Computed values

trigonal Ru3PtNi3Ge4 in P3m1 was studied in DFT-PBEsol, where its near-Fermi-level density of states (DOS, window half-width ≈ 0.4 eV) equals 0.716 states/eV per atom.

Within PW91, monoclinic In3Cu5O4 in C2/m is found to have a near-Fermi-level density of states (DOS, window half-width ≈ 0.4 eV) of 0.095 states/eV per atom.

orthorhombic MnFePtNi in Pmm2 (-1% biaxial strain parallel to (001)) was studied in DFT-PBE, where its near-Fermi-level density of states (DOS, window half-width ≈ 0.4 eV) equals 0.958 states/eV per atom, its largest local spin magnetic moment μ_spin equals 3.496 μB, its total energy per atom referenced to zero strain equals 2.500 meV atom⁻¹ and its half-trace of the in-plane stress tensor (compression negative) equals -2.976 GPa.

orthorhombic BaMg14Ga in Amm2 (-1% biaxial strain parallel to (010)) was studied in DFT (LDA), where its near-Fermi-level density of states (DOS, window half-width ≈ 0.4 eV) equals 0.473 states/eV per atom, its total energy per atom referenced to zero strain equals 0.732 meV atom⁻¹ and its half-trace of the in-plane stress tensor (compression negative) equals -0.595 GPa.

Within DFT-PBE, orthorhombic ordered W0.5Mo0.5Se3 in Cmmm is found to have a near-Fermi-level density of states (DOS, window half-width ≈ 0.4 eV) of 0.793 states/eV per atom.

L10 NiPt in P4/mmm (spin-paired calculation) was studied in DFT-r2SCAN (remark: doubtful), where its near-Fermi-level density of states (DOS, window half-width ≈ 0.4 eV) equals 1.626 states/eV per atom.

orthorhombic WTi3O8 in C222 (-3% biaxial strain parallel to (010)) was studied in DFT-PBEsol (remark: doubtful: the average over energy may be far from the value at the Fermi level itself, and can even change the other way), where its near-Fermi-level density of states (DOS, window half-width ≈ 0.4 eV) equals 0.513 states/eV per atom and its spin polarization P close to the Fermi level equals 44.74 %.

Within r²SCAN+rVV10, tetragonal Ca2Mn2N in P4/mmm ((001) biaxial strain, ε∥ = +1%, ε⊥ = 0) is found to have a near-Fermi-level density of states (DOS, window half-width ≈ 0.4 eV) of 0.646 states/eV per atom.